Computed values

With B3LYP-D4/C-PCM with no outer waters, we obtain for [TiO(C2F3O2)(OH)(H2O)3](aq) (distorted octahedral, singlet, ligand bound by 1 carboxyl O; ligand, in any protonation state: trifluoroacetate) a Ti–O(carboxyl) bond length of 2.110 Å, a Ti–oxo bond length of 1.645 Å, a Ti–OH bond length of 1.868 Å, a shortest Ti–O(aqua) bond length of 2.130 Å and a length of the longest titanium–water bond of 2.491 Å. With B3LYP-D4/C-PCM with no outer waters, we obtain for Ti(C2O4)(OH)(H2O)3⁺ (aq) (distorted octahedral, singlet, ligand bound by 2 carboxyl O; ligand, in any protonation state: oxalate) a Ti–O(carboxyl) bond length of 1.936 Å, a Ti–OH bond length of 1.754 Å, a shortest Ti–O(aqua) bond length of 2.071 Å and a length of the longest titanium–water bond of 2.109 Å.